Calculated properties

a free-standing (111) film of 10 cation layers cut from polar orthorhombic (Pca21) ZrO2, polar axis c, bare by LDA on r2SCAN+rVV10 geometries (remark: not checked against measurements) => energy of the crystal that it was cut from relative to the bulk monoclinic (P21/c) phase 40.1 meV per cation, vacuum level at the polarization's positive face minus that at its negative face -3.02 eV
freestanding (111)-oriented Hf₀.₅Zr₀.₅O₂ thin film 5 cation layers thick, cut from the ferroelectric orthorhombic Pca2_1 phase, polarization along the c axis, alternating Hf/Zr layers, bare surfaces by PBEsol on r2SCAN+rVV10 geometries (remark: not checked against measurements) => energy of the crystal that it was cut from relative to the bulk monoclinic (P21/c) phase 55.2 meV per cation, vacuum level at the polarization's positive face minus that at its negative face -1.73 eV
substrate-free HfO₂ film 2 cation layers thick, cut parallel to the (101) plane of the tetragonal P42/nmc crystal, each surface loses 4 O per 45 Å² cell and gains 2 F per O lost, hkl referred to a 3.6 × 3.6 × 5.2 Å cell by LDA on r2SCAN+rVV10 geometries (remark: not checked against measurements) => energy of the crystal that it was cut from relative to the bulk monoclinic (P21/c) phase 114.6 meV per cation